First-principles data

SnCl2F2 (tin(IV) dichloride difluoride) (Cmce, no. 64) by HSE06 => calculated band gap 3.94 eV
Li3AlF6 (R-3c) by HSE06 => calculated band gap 9.58 eV
LaBi2O4Br (P4/mmm) by HSE06 => calculated band gap 2.08 eV
ordered TlBr0.5Cl0.5 (R-3m, no. 166) by DD-r2SCANH with spin-orbit coupling => calculated band gap 3.31 eV